{"formula": "cubic ordered Ga0.75Al0.25P", "sg": "P-43m", "case": "aluminum-site arsenic (As_Al), ordered alloy, under the most favorable growth conditions for the defect, Δμ_As = 0 eV and Δμ_Al = -1.49 eV relative to the elemental phases", "xc": "r2SCAN with HSE06 band edges", "remark": "not checked against measurements", "defect formation energy at the valence band maximum (q = +2) [eV]": -0.19, "defect formation energy at the valence band maximum (q = +1) [eV]": 0.63, "defect formation energy at the valence band maximum (q = 0) [eV]": 1.93, "defect formation energy at the valence band maximum (q = -1) [eV]": 4.21, "defect formation energy E^f for a mid-gap Fermi level [eV]": 1.77}
{"formula": "hydroxylated α-cristobalite SiO2(101) (single silanols, 4.9 OH/nm²)", "case": "band of the Si-O stretch of O bonded to Hf and Si (mixed with the Hf-O stretch of O bonded to Hf and Si; motion of the slab's own bonds; one mode per cell) at the reacting site after the step O-Hf(C5H5)(OH)2* + H2O → O-Hf(OH)3* + CpH (earlier: HfCp(NMe2)3 binds at O-H and loses NMe2 as HNMe2, then H2O replaces the grafted group's NMe2 with OH, releasing HNMe2 (twice)), in-plane cell area of 1.6 nm²", "xc": "rev-vdW-DF2", "remark": "the product may have lower forms", "average interatomic distance in the bonds that stretch [Å]": 1.616}
{"formula": "ZnO", "case": "pair made of a missing oxygen atom and zinc-site silver (V_O–Ag_Zn), charge +2, spin 1/2, about Cs symmetry, nucleus: O with 4 Zn at 1.96 to 1.97 Å, 5.19 Å from the atom with the most spin", "xc": "HSE06 hybrid DFT", "isotropic part of the ¹⁷O hyperfine tensor [MHz]": -2.15, "anisotropic part b of the ¹⁷O hyperfine interaction (A∥ = a_iso + 2b) [MHz]": -1.97, "e²qQ/h for ¹⁷O [MHz]": -0.64, "electric field gradient asymmetry parameter": 0.22, "spin-up minus spin-down electron count in the atom's Voronoi cell [electrons]": 0.011, "PAW-sphere p spin population of the atom [electrons]": 0.010}
{"formula": "OsAl", "sg": "Pm-3m", "case": "Ca migration by the vacancy mechanism, on Al's site, paired with a vacancy of Al", "xc": "optB86b-vdW on r2SCAN geometries", "remark": "not checked against measurements; an upper bound; activation energies built on it missed their lab check", "barrier to long-range 3D migration [eV]": 4.12, "energy of the highest solute–vacancy exchange transition state above the lowest-energy solute–vacancy pair [eV]": 3.12}